## AlN, substitutional chromium impurity at the aluminum site, net spin 2 μB at charge +1 and 3 μB at charge 0
HISS results
ΔQ (+1/0): 1.09 amu^½ Å
maximum atomic displacement between charge states +1 and 0: 0.15 Å